Computed values

At the r2SCAN+rVV10 level, AuGe<sub>2</sub>S<sub>2</sub> (C2/m) shows a permittivity at 633 nm (ε1) of 11 and a permittivity at 633 nm (ε2) of 9.9.
At the r2SCAN level, LaCo<sub>2</sub>Si (Cmcm) shows a mean Bader charge (La) of 1.44 e, a mean Bader charge (Co) of -0.61 e and a mean Bader charge (Si) of -0.22 e.
According to r2SCAN, BaIr<sub>3</sub>Ge<sub>2</sub> (P6/mmm) has a mean Bader basin volume (Ba) of 22.3 Å³, a mean Bader basin volume (Ir) of 20.5 Å³ and a mean Bader basin volume (Ge) of 13.3 Å³.
According to r2SCAN, La<sub>3</sub>Pt<sub>8</sub>Au (R3m) has a mean Bader charge (La) of 1.64 e, a mean Bader charge (Pt) of -0.57 e and a mean Bader charge (Au) of -0.35 e.
At the r2SCAN level, Ba<sub>3</sub>In<sub>8</sub>Sn<sub>3</sub> (Immm) shows a volume of 30 Å³ per atom.
At the r2SCAN level, green phase BaDy<sub>2</sub>CuO<sub>5</sub> shows a net moment without 4f moments of 0.00 μB per formula unit.
According to r2SCAN, Zr<sub>5</sub>BiP<sub>2</sub> (I4/mcm) has a reflectance (450 nm) of 42 %, a reflectance (550 nm) of 48 %, a reflectance (633 nm) of 52 % and a reflectance (650 nm) of 53 %.
According to r2SCAN, the 151Eu Mössbauer spectrum of EuV2PoO8 (I-4m2) has an isomer shift against EuF3 (Eu) of -6.7 mm/s.
At the r2SCAN+U shifted to the HSE06 gap level, CrF<sub>4</sub> (I4<sub>1</sub>md) shows a refractive index at 589 nm (across c) of 1.74 and a refractive index at 589 nm (along c) of 1.71.
At the r2SCAN level, Hf<sub>4</sub>InC<sub>2</sub>S (P-6m2) shows a mean Bader charge (Hf) of 1.74 e, a mean Bader charge (In) of -0.93 e, a mean Bader charge (C) of -2.30 e and a mean Bader charge (S) of -1.42 e.
At the r2SCAN level, BaFeAl<sub>3</sub> (Pm-3m) shows a states at the Fermi level of 0.31 per eV per atom.
According to r2SCAN, Ag<sub>2</sub>AuF<sub>8</sub> (C2/m) has a mean Bader basin volume (Ag) of 15.9 Å³, a mean Bader basin volume (Au) of 12.3 Å³ and a mean Bader basin volume (F) of 14.4 Å³.